AlN (aluminum nitride), complex formed by Hf on the Al site and a vacant N site, net charge 0, S = 1 spin state, roughly Cs-symmetric by DD-PBE0 on HSE06 geometries -> summed spin population Σρ(Al) 0.84 electrons, summed spin population Σρ(Hf) 0.68 electrons, summed spin population Σρ(N) 0.48 electrons
alpha-Al₂O₃ (R-3c, rhombohedral), complex formed by Ca on the Al site and Ga on the Al site, q = 0, S = 1/2, approximately C1 symmetry by DD-PBE0 on HSE06 geometries -> summed spin population Σρ(Al) -0.01 electrons, summed spin population Σρ(Ca) 0.01 electrons, summed spin population Σρ(Ga) -0.01 electrons, summed spin population Σρ(O) 1.01 electrons